Computed values

Q: What does r2SCAN+U+rVV10 shifted to the HSE06 gap give for CsTlFeBr4 in P2_1/m?
A: The direct-transition absorption onset at α = 1 × 10⁴ cm⁻¹ is 3.72 eV, the theoretical optical absorption onset relative to Eg is 0.23 eV, the direct-transition absorption onset at α = 10 × 10⁴ cm⁻¹ is 4.75 eV, the optical absorption coefficient for vertical transitions at a wavelength of 589 nm is 0.00 per μm and the limiting efficiency of a 0.5-micrometre-thick solar cell based on the direct absorption spectrum is 0.5 %.

Q: What does r2SCAN give for Hf6Zn5Al in Immm?
A: The mean Bader basin volume V_Bader of Hf is 17.0 Å^3, the mean Bader basin volume V_Bader of Zn is 18.4 Å^3 and the mean Bader basin volume V_Bader of Al is 19.8 Å^3.